formula & symmetry & theory & rigidity modulus [GPa] & Young's modulus (Y) [GPa] & measured \\
\hline
WTe7S8O32 & No. 1 & DFT-r2SCAN & 16 & 39 & - \\
V8C7 & No. 212 & DFT (LDA) & 205 & 496 & - \\
Hf2Fe3Ir & P63/mmc & DFT-r2SCAN & 88 & 228 & - \\
Li4ZnSi & No. 164 & DFT-r2SCAN & 34 & 79 & - \\
Zr4RuPd & P4/mmm & DFT-r2SCAN & 57 & 150 & - \\
CrZr24W7N48 & Cm & DFT-r2SCAN & 81 & 213 & - \\
RhAl2 & Fm-3m & DFT-r2SCAN & 40 & 110 & - \\
Rb2NpO4 & No. 139 & r²SCAN+U & 26 & 69 & - \\
TiNiCu & No. 129 & DFT-r2SCAN & 67 & 178 & - \\
Mo3Se4 & No. 176 & r²SCAN+rVV10 & 46 & 115 & - \\
Ni2HfGa & No. 225 & r²SCAN+rVV10 & 41 & 116 & - \\
HfZrTc2 & No. 225 & DFT-r2SCAN & 74 & 197 & - \\
VRuP2 & No. 26 & DFT-r2SCAN & 113 & 280 & - \\
HfRuSi & No. 46 & DFT-r2SCAN & 121 & 305 & - \\
HfRu3B & No. 221 & DFT-r2SCAN & 157 & 392 & - \\
CaMgNi3B & No. 191 & r²SCAN+rVV10 & 56 & 142 & - \\
MgPd8H6 & No. 2 & DFT-r2SCAN & 25 & 70 & - \\
Pd4Cu5Sb & No. 2 & DFT-r2SCAN & 50 & 136 & - \\
24R-SiC & R3m & r²SCAN+rVV10 & 203 & 470 & SiC (4-layer polytype, P63mc): Young's modulus 405 GPa (ceramic, mixed 4H/6H, powder with 3.36 wt% O, 3.15 g/cm3); SiC (α, P63mc): shear modulus 177 GPa (ceramic, sintered) \\
LaCuCdAs2 & No. 156 & r²SCAN+rVV10 & 20 & 54 & - \\
V4Cr5 & I4/mmm & DFT-r2SCAN & 65 & 167 & - \\
brannerite-type ZnV2O6 & - & DFT-r2SCAN & 37 & 93 & - \\
Mg6Ir & No. 63 & DFT-PBEsol & 27 & 71 & - \\
MgCr2Se4 & No. 227 & r²SCAN+rVV10 & 28 & 76 & - \\
HfVAs & No. 62 & DFT-r2SCAN & 98 & 238 & - \\
RbNb4O6 & No. 123 & DFT-r2SCAN & 113 & 284 & - \\
gamma-In2S3 & P-3m1 & r²SCAN+rVV10 & 21 & 54 & - \\
Sc5Si3 & No. 193 & DFT-PBEsol & 75 & 176 & - \\
HfFe3 & P63/mmc & DFT-r2SCAN & 91 & 230 & - \\
Y2CuGeBi & No. 194 & DFT-r2SCAN & 48 & 120 & - \\
Cr3VO6 & No. 146 & r²SCAN+U & 99 & 259 & - \\
LaCuGa2 & No. 65 & DFT-r2SCAN & 47 & 118 & - \\